Computed values

At the r²SCAN level, Cl$_3$KMn in I4/mcm, #140 shows a calculated maximum bandgap in the neighbourhood of the Fermi energy of 3.575 eV and a calculated energy gap between occupied and unoccupied states of 3.575 eV.

At the HSE06 level, Al$_5$AsGaP$_5$ in P3m1, #156 shows a calculated maximum bandgap in the neighbourhood of the Fermi energy of 1.935 eV and a calculated energy gap between occupied and unoccupied states of 1.935 eV.

According to TASK, Ba4Ti3O10 in Fmm2 has a calculated maximum bandgap in the neighbourhood of the Fermi energy of 3.260 eV and a calculated energy gap between occupied and unoccupied states of 3.260 eV.

At the r2SCAN+SOC level, AsCu$_2$Hf$_2$S$_7$Sc$_2$ in P1, #1 (close dopant pair) shows a calculated maximum bandgap in the neighbourhood of the Fermi energy of 0.207 eV and a calculated energy gap between occupied and unoccupied states of 0.207 eV.

According to HSE06, Be substituting for Sb (site 1 of 2) in GeSb2Te4 in R3m (1 in 8) has a calculated maximum bandgap in the neighbourhood of the Fermi energy of 0.396 eV and a calculated energy gap between occupied and unoccupied states of 0.000 eV.

According to GW (G₀W₀@r2SCAN), Cd$_3$Mg$_2$S$_3$Se$_2$ in Cm, #8 has a calculated maximum bandgap in the neighbourhood of the Fermi energy of 2.086 eV and a calculated energy gap between occupied and unoccupied states of 2.086 eV.

At the AM05 level, As substituting for N in ZnAlNO in Pca21 (1 in 8) shows a calculated maximum bandgap in the neighbourhood of the Fermi energy of 1.471 eV and a calculated energy gap between occupied and unoccupied states of 1.471 eV.

At the HSE06 level, S substituting for Se in MgIn2Se4 in I-42m (12.5% S) shows a calculated maximum bandgap in the neighbourhood of the Fermi energy of 2.028 eV and a calculated energy gap between occupied and unoccupied states of 2.028 eV.

According to LDA+U, MgNiO$_7$P$_2$ in C2, #5 has a calculated maximum bandgap in the neighbourhood of the Fermi energy of 3.164 eV and a calculated energy gap between occupied and unoccupied states of 3.164 eV.

At the PBE0-1/3 level, the neutral Al$_{\mathrm{i}}$ defect in Al$_2$BaS$_4$ in P4/nbm, #125 (28-atom supercell) (remark: doubtful) shows a calculated maximum bandgap in the neighbourhood of the Fermi energy of 2.290 eV. When undoped Al2BaS4 (cubic, Pa-3) is measured, the band gap is 4.1 eV.

According to HSE06, the Pb$_{\mathrm{Hg}}$ defect (site 1 of 4) in Cd$_3$Hg$_4$MgTe$_8$ in Pm, #6 (1 of 8 replaced) has a calculated maximum bandgap in the neighbourhood of the Fermi energy of 0.504 eV and a calculated energy gap between occupied and unoccupied states of 0.504 eV.

According to HSE06, the neutral V$_{\mathrm{In}}$ defect (site 1 of 2) in Ga$_5$In$_3$Sb$_8$ in P$\bar{4}$m2, #115 (32-atom supercell) has a calculated maximum bandgap in the neighbourhood of the Fermi energy of 0.319 eV and a calculated energy gap between occupied and unoccupied states of 0.000 eV.

At the HSE06 level, the neutral Ga$_{\mathrm{In}}$ defect in Ga$_3$In$_3$O$_{12}$W in R3, #146 (38-atom supercell) shows a calculated maximum bandgap in the neighbourhood of the Fermi energy of 3.772 eV and a calculated energy gap between occupied and unoccupied states of 3.772 eV.

According to HSE06, Sc substituting for Y in YInGeS4 in P21 (1 in 4) has a calculated maximum bandgap in the neighbourhood of the Fermi energy of 2.321 eV and a calculated energy gap between occupied and unoccupied states of 2.321 eV.

At the PBEsol level, La$_2$NbO$_5$ in I4/m, #87 shows a calculated maximum bandgap in the neighbourhood of the Fermi energy of 1.601 eV and a calculated energy gap between occupied and unoccupied states of 1.601 eV.

According to HSE06, a neutral O vacancy (4-fold site) in Sr2HfPtO6 in C2/m (30-atom cell) has a calculated maximum bandgap in the neighbourhood of the Fermi energy of 3.207 eV and a calculated energy gap between occupied and unoccupied states of 3.207 eV.